| Compound | Space group | Case | Theory | Result | observed |
|---|---|---|---|---|---|
| rutile MgF2 | P4_2/mnm, #136 | - | PBE | mean high-frequency relative permittivity 2.003; mean long-wavelength refractive index 1.415; ne − no 0.014 | electronic permittivity = 1.9 (rutile), refractive index = 1.39 (at 500 nm, wavelength approximate), size of the birefringence = 0.012 (single crystal, at 589.3 nm) |
| Ge3N4 | I-43d, #220 | - | optB88-vdW | volume 12 Å³ per atom | - |
| TiNbO4 | P-421m | (100) surface, 7.2 Å film | PBE | mean nearest-neighbour (NN) spacing 1.906 Å; z_max − z_min of the slab's atomic positions 6.747 Å; minimum distance between any two atoms 1.833 Å | - |
| HfNiSi2(100) surface | Pmn2_1, #31 | 5.7 Å film | PBEsol | surface energy σ 1.7 J/m^2 | - |
| Hf2GeSi3N8 | Pm | - | mBJ | effective mass of electrons 0.83 mₑ | - |
| Ga3AlP2As2(11-20) surface | R3m, #160 | 9.8 Å film | PBEsol | surface energy σ 0.8 J/m^2 | - |
| GeSn3Si2N8 | Pm | - | PW91 | effective mass of electrons 0.25 mₑ | - |
| TaVN2(11-20) surface | P-6m2, #187 | 8.6 Å film | SevenNet-0 (machine-learned potential) | surface energy σ 1.7 J/m^2 | - |